Simulation summary

Formula & Space group & System & Method & WF [eV] \\
\hline
Ge6 Ir7 Mg4 & Im-3m & (211) surface & r2SCAN & 4.30 \\
C2 Nb1 Ta2 & C2/c & (10-1) surface & r2SCAN & 4.05 \\